DFT results

compound & space group & case & functional & energy of a vacancy of the least electronegative element [eV] & change of the net moment by a vacancy [μB] \\
\hline
marcasite LiO2 & Pnnm & neutral Li vacancy & r²SCAN & 3.75 & 0.01 \\